DFT results

Cd1 Se5 Zn4 (I-4) by HSEsol (remark: without LO-TO splitting) -> highest Γ-point phonon frequency 225 1/cm
O5 Sr1 Zr2 (Pnma) by r²SCANh (remark: without LO-TO splitting) -> highest Γ-point phonon frequency 802 1/cm
Ba1 O6 Sr1 W1 Zn1 (F-43m) by HSE (remark: without LO-TO splitting) -> highest Γ-point phonon frequency 862 1/cm
Mn3 O6 Pa1 (P1) by r²SCAN (remark: without LO-TO splitting) -> highest Γ-point phonon frequency 622 1/cm
Ca2 H4 Pd1 (Pnma) by HSEsol (remark: without LO-TO splitting) -> highest Γ-point phonon frequency 1633 1/cm
Gd1 O8 Tl1 W2 (C2/c) by r²SCAN+U (remark: without LO-TO splitting) -> highest Γ-point phonon frequency 926 1/cm
Be2 Ge1 P4 Sn1 (I-4) by r²SCANh (remark: without LO-TO splitting) -> highest Γ-point phonon frequency 599 1/cm
As3 Ga1 O6 (Cmc21) by r²SCANh (remark: without LO-TO splitting) -> highest Γ-point phonon frequency 849 1/cm
Co1 F7 Li4 (F-43m) by r²SCAN+U (remark: without LO-TO splitting) -> highest Γ-point phonon frequency 675 1/cm
Al3 Ga1 O6 (R3) by r²SCAN+U (remark: without LO-TO splitting) -> highest Γ-point phonon frequency 743 1/cm
Rb2CdSnO4 (I-4) by r²SCAN (remark: without LO-TO splitting) -> highest Γ-point phonon frequency 679 1/cm
MgCdZn2Te4 (I-42m) by HSEsol (remark: without LO-TO splitting) -> highest Γ-point phonon frequency 272 1/cm
wurtz-stannite Li2CdGeO4 by r²SCANh (remark: without LO-TO splitting) -> highest Γ-point phonon frequency 790 1/cm
La3 O7 W1 (Pnma) by HSE (remark: without LO-TO splitting) -> highest Γ-point phonon frequency 765 1/cm
strontium pyroborate (P21/c) by r²SCANh (remark: without LO-TO splitting) -> highest Γ-point phonon frequency 1396 1/cm
Cu1 N2 P1 (I-42d) by r²SCANh (remark: without LO-TO splitting) -> highest Γ-point phonon frequency 1049 1/cm